Calculations on 2H-cuprous aluminate with SCAN yield an average electron effective mass of 0.71 m0. Calculations on trigonal Ni3CuAl2 (No. 156) with DFT (r2SCAN) yield a magnetic moment per atom of 0.13 μ_B/atom. With rVV10, we obtain for Zr3S2Se4 (R3) (-2% uniaxial strain along [0001]) (remark: without LO-TO splitting) an ω_max(Γ) of 289 cm⁻¹. Calculations on chalcopyrite AIS (No. 122) (uniaxial strain ∥ [100]: +2%, transverse dimensions constant) with HISS (remark: without LO-TO splitting) yield an ω_max(Γ) of 342 cm⁻¹. With DFT (r2SCAN), we obtain for monoclinic ScAl2BN4 (No. 6) an average distance from Al to its 4 nearest neighbors of 1.898 angstrom and an average distance from B to its 4 nearest neighbors of 1.714 angstrom. Calculations on orthorhombic BSeCl (No. 38) (+2% [010] uniaxial strain) with r2SCAN+D3(BJ) yield a cell volume per atom of 24.9 Å^3/atom. With r2SCAN+D3(BJ), we obtain for trigonal HfPt4Se9Te (No. 156) (+2.4% (0001) biaxial strain) a lowest zone-center optical phonon frequency (negative if imaginary) of 17.85 cm⁻¹. With DD-r2SCANH, we obtain for trigonal cesium hexafluorozirconate (No. 164) a theoretical band-gap energy of 12.33 eV.